Hf vacancy in HfSe3 (space group P21/m) was studied in r2SCAN+rVV10 with HSE06 band edges, where its number of unpaired electrons in the 0 charge state equals 0.00, its number of unpaired electrons in the -1 charge state equals 1 and its number of unpaired electrons in the -2 charge state equals 0.00.